First-principles data

Q: What does r2SCAN+SOC give for the Au(Cu) defect in Ir7Cu (Fm-3m) (1 in every 4 substituted)?
A: The energy of substitution is 1.16 eV.

Task: estimate the PBEsol result for Ge substituting for As in CuGa3As2Se2 (P-4m2) (1 in 8).
Answer: energy of substitution 0.79 eV